KNdS2 (space group R-3m), Co on Nd's site, in the growth that favours it most / r2SCAN+rVV10 with HSE06 band edges / formation energy for EF in the middle of the band gap 1.70 eV
tetragonal platinum(II) sulfide (space group P4_2/m), Li at an interstitial site (Li_i), growth conditions giving the lowest defect formation energy / r2SCAN with HSE06 band edges / formation energy for EF in the middle of the band gap 0.80 eV
YBiSe3 (space group P21/m), Zr on Y's site, in the growth that favours it most / r2SCAN+rVV10 with HSE06 band edges / formation energy for EF in the middle of the band gap 0.13 eV
orthorhombic CdBe2Se3 (cadmium beryllium selenide) (space group Fdd2), Be self-interstitial (Be_i), growth conditions giving the lowest defect formation energy / r2SCAN with HSE06 band edges / formation energy for EF in the middle of the band gap 2.74 eV
rhombohedral ScWN3 (scandium tungsten nitride) (space group R3c), N-on-W antisite (N_W), μi fixed by the host's decomposition phases / r2SCAN with HSE06 band edges / formation energy for EF in the middle of the band gap 3.99 eV
AlF3 (space group Pm-3m), F vacancy, in the growth that favours it most / r2SCAN with HSE06 band edges (remark: The perfect crystal gains by a distortion that a defect or a carrier set off in another calculation, so it is probably unstable at 0 K, and these numbers are for the undistorted form) / formation energy for EF in the middle of the band gap 0.20 eV
monoclinic Ca3Al2As4 (calcium aluminum arsenide) (space group C2/c), substitutional Li impurity at the Ca site (Li_Ca), 8f site at (0.12, 0.37, 0.98), most favorable growth conditions for the defect / r2SCAN with HSE06 band edges / formation energy for EF in the middle of the band gap -0.17 eV
cubic ZnBe3Te4 (zinc beryllium telluride) (space group P-43m), Be vacancy defect (Vac_Be), growth conditions giving the lowest defect formation energy / r2SCAN with HSE06 band edges / formation energy for EF in the middle of the band gap 0.15 eV